| Compound | Space group | Case | Functional | Atomic volume [Å^3/atom] |
|---|---|---|---|---|
| HfTi2SiC4 | P3m1, No. 156 | under biaxial strain of -0.8% in the (0001) plane | PET-OMat-S+D3(BJ) (machine-learned potential) | 12.8 |
| Na2LiAlH6 | Fm-3m | - | DFT (r2SCAN) | 9.7 |